Calculations on Rh7Te10 (P-1, No. 2) with r2SCAN+rVV10 yield a magnetic moment of 0.00 μB/atom.
With r2SCAN, we obtain for CaPt2Al2 (I4/mmm, No. 139) a magnetic moment of 0.00 μB/atom.
Calculations on AlS (P63/mmc, No. 194) with HSE06+D3 yield a magnetic moment of 0.00 μB/atom.
Calculations on LiSrBS3 (Pnma, No. 62) with r2SCAN yield a magnetic moment of 0.00 μB/atom.
With r2SCAN, we obtain for Ba11W4O23 (P1, No. 1) a magnetic moment of 0.00 μB/atom.
With HSE06+D3, we obtain for ZrTiS6 (Pm, No. 6) a magnetic moment of 0.00 μB/atom.
With r2SCAN, we obtain for Mn2Co3Ga (Immm, No. 71) (remark: the magnetic order is undecided) a magnetic moment of 1.40 μB/atom.
Calculations on Y17Zr6TiO36 (P1, No. 1) with r2SCANh (remark: the magnetic order is undecided) yield a magnetic moment of 0.02 μB/atom.
Calculations on Sr8CdMn3Ge8O4S24 (I-4, No. 82) with r2SCAN (remark: the magnetic order is undecided) yield a magnetic moment of 0.10 μB/atom.
With r2SCAN, we obtain for Li2Pt5Si3 (Cmc21) a magnetic moment of 0.00 μB/atom.
Calculations on Bi24RhSb7S48 (P1, No. 1) with r2SCAN+rVV10 yield a magnetic moment of 0.00 μB/atom.
Calculations on Sr2Pd3P3 (Immm, No. 71) with r2SCAN yield a magnetic moment of 0.00 μB/atom.
Calculations on Pd2MnAl (I4/mmm, No. 139) with PBEsol (remark: the magnetic order is undecided) yield a magnetic moment of 0.00 μB/atom.
With r2SCAN+rVV10, we obtain for LaSiTe3 (P21/c, No. 14) a magnetic moment of 0.00 μB/atom.
With HSE06, we obtain for BaSr4O5 (R-3m, No. 166) a magnetic moment of 0.00 μB/atom.
Calculations on K2MoF5 (C2/c) with r2SCAN+rVV10 yield a magnetic moment of 0.00 μB/atom.